Simulation summary

DFT-HSE06 predicts that a $\mathrm{Va_{B}}^{0}$ center in rhombohedral KBO$_2$ (potassium metaborate) in No. 167 (48-atom simulation cell, with respect to the elemental phases) has a formation enthalpy of 9.14 eV.
DFT-r2SCAN predicts that a (11$\bar{2}$0)-oriented surface of trigonal ScAu$_2$Zn$_2$Ga in No. 164 (film 6.7 angstroms in thickness) has a density of states within about 0.2 eV of the Fermi energy of 0.430 states/eV per atom.
DFT-HSE06 gives cubic Hf$_3$ZrN in No. 221 a density of states within about 0.4 eV of the Fermi energy of 0.706 states/eV per atom.
SCAN predicts that tetragonal Y$_2$Sc$_2$Cu$_4$O$_4$TeSe$_3$ in No. 107 (remark: doubtful: it includes the strain energy of another functional's geometry) has an alloy formation enthalpy from the P4mm parent compounds YScCu$_2$O$_2$Se$_2$ and YScCu$_2$O$_2$Te$_2$ of -0.634 meV atom⁻¹.
DFT-HSE06 predicts that a $\mathrm{Co_{Cu}}$ center in orthorhombic Nb$_4$Cu$_3$ in No. 65 (1 of 12 replaced) has a substitution energy of 0.52 eV.
DFT-HSE06 predicts that a (100)-oriented surface of tetragonal Na$_2$CdSiSe$_4$ in No. 121 (film 11.2 angstroms in thickness) has an electron affinity of 3.52 eV.
BEEF-vdW gives orthorhombic Sr$_2$IrO$_3$ in No. 71 (remark: doubtful: it includes the strain energy of another functional's geometry) a ΔH$_f$ of -2.04 eV atom⁻¹.
DFT-HSE06 predicts that a $\mathrm{La_{Sc}}$ center (14-fold site) in orthorhombic Sc$_3$CAs in No. 63 (16.7% La doping) has a density of states within about 0.4 eV of the Fermi energy of 0.572 states/eV per atom.
r²SCAN+D4 predicts that a freestanding sheet of monoclinic AsP in No. 11 (4-layer stack) has an ionization potential of 5.01 eV.
DFT-PBEsol gives a $\mathrm{Cr_{N}}^{0}$ center (site 1 of 2) in monoclinic CrWN$_2$ in No. 8 (supercell size: 32 atoms) an average outward relaxation of the first-neighbor shell around the defect of 0.148 Å and a displacement d$_{max}$ of the most displaced host atom of 0.481 Å.
LAK predicts that α-cristobalite silicon dioxide in No. 92 has a photon energy at which the absorption coefficient reaches 10 μm⁻¹ of 8.228 eV, a reflectance (589 nm) of 3.759 %, a real refractive index (589 nm) of 1.481, an imaginary part of the refractive index at 589 nm of 0.000, a real refractive index (193 nm) of 1.602 and an imaginary part of the refractive index at 193 nm of 0.001. Experimentally, it has a refractive index of 1.484 (low-cristobalite, at 589 nm, 298 K, synthetic, mean index, white light, immersion).
DFT-PBEsol gives a (101)-oriented surface of tetragonal Mn$_3$Ni$_2$ in No. 123 (film 10.8 angstroms in thickness) (remark: doubtful) a magnetic moment per atom of 1.84 μB per atom.